DFT results

r²SCAN predicts that Zr5Zn4Ga in P4/mmm has a B0 of 114 GPa.

r²SCAN+U+rVV10 gives C6H10CoN2O8 in C2/c a shear modulus G of 10.1 GPa, a Young's modulus (Y) of 27.4 GPa, a negative ratio of transverse to axial strain of 0.36, a theoretical density of 2.00 g/cm³, a bulk modulus of elasticity of 29.9 GPa and a universal elastic anisotropy (AU) of 6.8.

r²SCAN gives ScZnSi in P63/mmc an interband contribution to ε2 at 3 eV of 13 and an interband contribution to ε2 at 5 eV of 12.

r²SCAN+rVV10 predicts that Rb2SiS3 in C2/m has an effective hole mass parallel to b of 3.7 m0, a hole effective mass mh* at 4° from the (100) normal of 4.7 m0 and a mh* (4° from c) of 5.2 m0.

r²SCAN shifted to the HSE06 gap with spin–orbit coupling gives C6H16Cl4N2Pb in P21/c an index of refraction for 589 nm light polarized perpendicular to the bc-plane of 1.78, a refractive index at 589 nm for light polarized along b of 1.81 and a refractive index for 589 nm light polarised parallel to the c-axis of 1.84.

r²SCAN gives Pd5Pt5Al2 in C2/m a C44 of 98.6 GPa, a C55 of 81.0 GPa, a C66 of 89.1 GPa, a C15 of -7.5 GPa, a C25 of 0.5 GPa and a C35 of 8.9 GPa.

r²SCAN+rVV10 shifted to the HSE06 gap predicts that Na2SeI6 in R-3 has a no(589 nm) of 3.49 and a refractive index for 589 nm light polarised parallel to the c-axis of 3.78.

r²SCAN shifted to the HSE06 gap gives NaInOS in Pmc21 a refractive index for 589 nm light polarised parallel to the a-axis of 2.10, a refractive index at 589 nm for light polarized along b of 1.99 and a refractive index for 589 nm light polarised parallel to the c-axis of 1.94.